Calculated properties

Formula & Space group & Case & Method & Remark & Result \\
\hline
ordered Cd$_{0.6}$Zn$_{0.4}$O & No. 166 & +2% uniaxial strain along [0001], other dimensions held & PET-MAD-S 1.6 (machine-learned potential) & - & energy relative to the unstrained structure 3.627 meV per atom; uniaxial stress (+ tensile, − compressive) 4.949 GPa \\
SnGeSi$_{2}$O$_{8}$ & No. 65 & +1.6% biaxial strain in the (001) plane & MACE-MPA-0 (machine-learned potential) & - & energy relative to the unstrained structure 5.592 meV per atom; mean in-plane stress σ$_{∥}$ (positive = tensile) 5.630 GPa \\
KCO$_{2}$ & No. 55 & +3% shear strain between [010] and [001] & PBE & - & energy relative to the unstrained structure 0.222 meV per atom; tangential stress 0.157 GPa \\
InS & P-6m2 & +3% biaxial strain in the (0001) plane, other dimensions held & PET-MAD-S 1.6+D3(BJ) (machine-learned potential) & - & energy relative to the unstrained structure 15.82 meV per atom; mean in-plane stress σ$_{∥}$ (positive = tensile) 2.922 GPa \\
Ag$_{3}$Cu$_{3}$Sn$_{2}$ & No. 25 & -1% biaxial strain in the (001) plane & LDA & doubtful & energy relative to the unstrained structure 1.414 meV per atom \\
stannite Cu$_{2}$HgSnSe$_{4}$ & No. 121 & +3% uniaxial strain along [001] & r2SCAN & - & energy relative to the unstrained structure 2.469 meV per atom; uniaxial stress (+ tensile, − compressive) 1.123 GPa \\
Tl2SiF6 & Fm-3m & -3% biaxial strain in the (111) plane & PBEsol & - & energy relative to the unstrained structure 2.938 meV per atom; mean in-plane stress σ$_{∥}$ (positive = tensile) -0.904 GPa \\
InSe (indium monoselenide) & - & 2D sheet, +2% uniaxial strain along a shortest lattice vector & CHGNet 0.3.0 (machine-learned potential) & - & energy relative to the unstrained structure 0.705 meV per atom; in-plane uniaxial stress (+ tensile, − compressive) 0.194 N/m \\
RhCuAl4 & I422 & -2% uniaxial strain along [001] & PET-OMAD-S (machine-learned potential) & - & energy relative to the unstrained structure 2.752 meV per atom; uniaxial stress (+ tensile, − compressive) -3.104 GPa \\
Cs$_{4}$CdNi$_{3}$F$_{12}$ & No. 166 & +2.4% biaxial strain in the (0001) plane & PET-OMat-S+D3(BJ) (machine-learned potential) & - & energy relative to the unstrained structure 4.969 meV per atom; mean in-plane stress σ$_{∥}$ (positive = tensile) 1.890 GPa \\
RuNiGeSi & No. 31 & -1% uniaxial strain along [100] & PBEsol & - & energy relative to the unstrained structure 0.835 meV per atom; uniaxial stress (+ tensile, − compressive) -1.863 GPa \\
Ta2Si & I4/mcm & +1% biaxial strain in the (100) plane & PBEsol & doubtful: it includes the strain energy of another functional's geometry & energy relative to the unstrained structure -1.916 meV per atom \\
NbMnC & No. 30 & +3.6% uniaxial strain along [001], other dimensions held & SevenNet-0 (machine-learned potential) & - & energy relative to the unstrained structure 6.169 meV per atom; uniaxial stress (+ tensile, − compressive) 4.865 GPa \\
AsSbSTe2 & - & sheet, -1.5% biaxial strain in its plane & LAK & - & energy relative to the unstrained structure 3.972 meV per atom; average in-plane stress (tensile positive) -1.449 N/m \\
Ba$_{2}$TiSnO$_{6}$ & No. 99 & +2% biaxial strain in the (001) plane, other dimensions held & PET-OMAD-S (machine-learned potential) & - & energy relative to the unstrained structure 11.68 meV per atom; mean in-plane stress σ$_{∥}$ (positive = tensile) 6.611 GPa \\
TiSnSe$_{4}$ & No. 156 & +2% biaxial strain in the (0001) plane, other dimensions held & LDA & - & energy relative to the unstrained structure 7.522 meV per atom; mean in-plane stress σ$_{∥}$ (positive = tensile) 2.590 GPa \\
wurtzite InAs & P63mc & +1% biaxial strain in the (0001) plane, other dimensions held & SevenNet-0 (machine-learned potential) & - & energy relative to the unstrained structure 1.647 meV per atom; mean in-plane stress σ$_{∥}$ (positive = tensile) 0.861 GPa \\
MnPtNi$_{6}$ & No. 225 & +1.5% uniaxial strain along [001] & PET-OMat-S (machine-learned potential) & - & energy relative to the unstrained structure 1.241 meV per atom; uniaxial stress (+ tensile, − compressive) 2.300 GPa \\
InAlPAs & No. 160 & +2% biaxial strain in the (10-10) plane, other dimensions held & PET-MAD-S 1.6 (machine-learned potential) & - & energy relative to the unstrained structure 9.217 meV per atom; mean in-plane stress σ$_{∥}$ (positive = tensile) 2.934 GPa \\
PbIn$_{2}$O$_{4}$ & No. 40 & +2.25% shear strain between [001] and [010] & r2SCAN & - & energy relative to the unstrained structure 0.286 meV per atom; tangential stress 0.252 GPa \\
HgGa$_{2}$S$_{4}$ (mercury thiogallate) & No. 40 & -1.2% biaxial strain in the (001) plane & PET-OMAD-S (machine-learned potential) & - & energy relative to the unstrained structure 0.920 meV per atom; mean in-plane stress σ$_{∥}$ (positive = tensile) -0.545 GPa \\
LuScTa2O8 & P2 & -1% uniaxial strain along [001] & MACE-MPA-0+D3(BJ) (machine-learned potential) & - & energy relative to the unstrained structure 0.776 meV per atom; uniaxial stress (+ tensile, − compressive) -2.051 GPa \\
W$_{2}$MoGe$_{3}$Si$_{3}$ & No. 8 & +0.75% uniaxial strain along [001] & SevenNet-0 (machine-learned potential) & - & energy relative to the unstrained structure 0.387 meV per atom; uniaxial stress (+ tensile, − compressive) 1.117 GPa \\
TiO$_{2}$ (titanium dioxide) & No. 154 & +0.8% biaxial strain in the (0001) plane & PW91 & - & energy relative to the unstrained structure 0.526 meV per atom; mean in-plane stress σ$_{∥}$ (positive = tensile) 0.528 GPa \\
wurtzite boron nitride & - & +1.5% biaxial strain in the (10-10) plane & PET-OMat-S (machine-learned potential) & - & energy relative to the unstrained structure 7.862 meV per atom; mean in-plane stress σ$_{∥}$ (positive = tensile) 13.66 GPa \\
PbSnTe$_{2}$ & No. 51 & +1% biaxial strain in the (001) plane & r2SCAN & - & energy relative to the unstrained structure 1.376 meV per atom; mean in-plane stress σ$_{∥}$ (positive = tensile) 0.667 GPa \\
In$_{6}$AlAs$_{4}$Sb$_{3}$ & No. 44 & +1% biaxial strain in the (001) plane & PBE+D3(BJ) & - & energy relative to the unstrained structure 1.219 meV per atom; mean in-plane stress σ$_{∥}$ (positive = tensile) 0.639 GPa \\
HfZrO$_{3}$Te & - & 2D sheet, +2% uniaxial strain along a shortest lattice vector & PBEsol & - & energy relative to the unstrained structure 3.583 meV per atom; in-plane uniaxial stress (+ tensile, − compressive) 2.834 N/m \\
NiAuIn$_{2}$ & No. 10 & +1.5% biaxial strain in the (100) plane & PBE & doubtful & energy relative to the unstrained structure 3.142 meV per atom \\
CdZnW$_{2}$O$_{8}$ & No. 3 & +2.4% uniaxial strain along [100] & PBE & - & energy relative to the unstrained structure 2.685 meV per atom; uniaxial stress (+ tensile, − compressive) 2.982 GPa \\
HfSSe & No. 160 & +2.4% uniaxial strain along [1-100], other dimensions held & PBE+D3(BJ) & - & energy relative to the unstrained structure 5.409 meV per atom; uniaxial stress (+ tensile, − compressive) 3.220 GPa \\
wurtzite CdO & P63mc & +1% biaxial strain in the (11-20) plane & PBEsol & - & energy relative to the unstrained structure 0.680 meV per atom; mean in-plane stress σ$_{∥}$ (positive = tensile) 0.768 GPa \\